HgZn2S3 (space group Pmm2, no. 25) by SevenNet-0+D3(BJ) (machine-learned potential) -> formation energy per atom -0.63 eV per atom
RuIr3 (space group P4/mmm, no. 123), neutral ruthenium vacancy, 32-site supercell by DFT (LDA) -> density of states N(E) averaged over approximately EF ± 0.4 eV 0.980 states/eV per atom
KBaHgSb (space group F-43m, no. 216), (1 1 0) surface, thickness t = 5.8 Å by DFT-HSE06 -> electron affinity χ 1.88 eV
Pt3Pd2 (space group I4/mmm, no. 139), (1 1 0) surface, thickness t = 5.8 Å by DFT-HSE06 -> density of states N(E) averaged over approximately EF ± 0.2 eV 0.988 states/eV per atom
Ni5GaBi (space group P4/mmm, no. 123), neutral antisite bismuth on the nickel sublattice (12-fold site), pure-element reservoirs, 28-atom supercell by DFT-r2SCAN -> defect formation enthalpy ΔHf 3.55 eV
Y6BiP2Te3 (space group P-1, no. 2), gadolinium-on-yttrium substitution (next to 1 Bi, 2 P and 3 Te), 1-in-18 replacement by DFT-r2SCAN -> density of states N(E) averaged over approximately EF ± 0.4 eV 0.326 states/eV per atom, spin polarisation in the vicinity of the Fermi level -0.60 %, net μ_spin per cell 7.103 μ_B, largest local magnetic moment (spin contribution) 7.094 μ_B
CaLa4Te5 (space group I4/mmm, no. 139) by DFT-r2SCAN -> lattice parameter a 4.572 Å, unit cell dimension c 32.44 Å
Mg4Au3As (space group R-3m) by PET-MAD-S 1.6 (machine-learned potential) -> C44 20.14 GPa, Poisson's ratio (Hill) 0.361, longitudinal acoustic velocity (polycrystalline average) 3.386 km s⁻¹, isotropic aggregate VS 1.578 km s⁻¹, elastic Debye temperature θD 201.3 K